Q: What does HSE06+D3 give for triclinic ordered InI0.5Cl0.5Br2 (P1)?
A: The mean separation ⟨d⟩ between iodine and its 2 closest neighbors is 2.860 Å.

Task: estimate the r²SCAN+D3(BJ) result for monoclinic ScOI (C2/m).
Answer: mean separation ⟨d⟩ between iodine and its 2 closest neighbors 3.063 Å

Task: estimate the HSE06 result for RbCdIrIBr3Cl2 (P1).
Answer: mean separation ⟨d⟩ between iodine and its 2 closest neighbors 2.796 Å

Q: What does PBEsol give for Cd2ICl5 (C2)?
A: The mean separation ⟨d⟩ between iodine and its 2 closest neighbors is 2.565 Å and the mean separation ⟨d⟩ between chlorine and its 2 closest neighbors is 2.489 Å.

Task: estimate the PBEsol result for monoclinic Fr2Na3I3Cl2 (Cm).
Answer: mean separation ⟨d⟩ between iodine and its 2 closest neighbors 3.114 Å and mean separation ⟨d⟩ between chlorine and its 2 closest neighbors 2.824 Å

Q: What does r²SCAN+D3(BJ) give for triclinic ordered AlClI1.5Br0.5 (P1)?
A: The mean separation ⟨d⟩ between iodine and its 2 closest neighbors is 2.716 Å.